DFT results

Calculations on orthorhombic AgCrTiS4 (silver chromium titanium sulfide) (I212121, No. 24) with r2SCAN yield a ΔE to next VB (same spin) of 0.09 eV.

Calculations on cubic Rh2CrGe (rhodium chromium germanide) (Fm-3m, No. 225) with r2SCAN yield a wavelength of the reflectance dip of 400 nm and a reflectance at the dip minimum of 43 %.

Calculations on rhombohedral CaPb2I6 (calcium lead iodide) (R-3m, No. 166) with r2SCAN+rVV10 yield an average volume of calcium atoms by Bader partitioning of 14.7 Å3, an average volume of lead atoms by Bader partitioning of 26.6 Å3 and an average volume of iodine atoms by Bader partitioning of 50.7 Å3.

Calculations on Rh2IrTe6 (C2/m) with r2SCAN yield a heat of formation of -0.43 eV atom⁻¹.

With r2SCAN+rVV10, we obtain for triclinic CuH10As4O16 (P-1, No. 2) a C45 of -6.1 GPa, a C46 of -1.8 GPa and a C56 of 3.3 GPa.

With HSE06, we obtain for monoclinic LaCm3(PO4)4 (Cm, No. 8) a calculated bandgap energy of 6.93 eV.

With r2SCAN, we obtain for orthorhombic intermetallic La3Al5 (Cmcm, No. 63) an absorption cross section per unit volume of a small sphere in water from 400 to 700 nm of 17 μm²/μm³ and an absorption cross section per unit volume of a small sphere in water from 700 to 1350 nm of 5.4 μm²/μm³.

Calculations on orthorhombic Sr2Pd2Ge (strontium palladium germanide) (Fdd2, No. 43) with r2SCAN yield an absorption cross section per unit volume of a small sphere in water from 400 to 700 nm of 24 μm²/μm³ and an absorption cross section per unit volume of a small sphere in water from 700 to 1350 nm of 4.5 μm²/μm³.

With r2SCAN+rVV10 shifted to the HSE06 gap, we obtain for monoclinic CsInIBr (Pm, No. 6) a n(589 nm) nearly ⊥ bc of 2.04, a refractive index along the b axis at 589 nm of 2.18 and a principal index of refraction at λ = 589 nm with vibration direction 6° from c of 2.33.

Calculations on rhombohedral intermetallic Ti3NbFe8 (R3m, No. 160) with r2SCAN yield an orbital-resolved DOS at EF for Ti 3d (eV⁻¹ per Ti atom) of 0.66, an orbital-resolved DOS at EF for Nb 4d (eV⁻¹ per Nb atom) of 0.91 and an orbital-resolved DOS at EF for Fe 3d (eV⁻¹ per Fe atom) of 0.47.

Calculations on orthorhombic intermetallic TiV6Al (Amm2, No. 38) with r2SCAN yield a Vzz(Ti) of -1.53 ×10²¹ V/m², an asymmetry parameter of the electric field gradient at Ti of 0.34, a magnitude of e²qQ/h at the Ti site of 9.12 MHz, a position of the highest-frequency peak in the titanium NQR spectrum of 1.93 MHz, a Vzz(Al) of -0.74 ×10²¹ V/m² and an asymmetry parameter of the electric field gradient at Al of 0.71.

With r2SCAN+rVV10, we obtain for rhombohedral Tl2MgGeCl6 (R-3, No. 148) a me* of 0.59 m₀.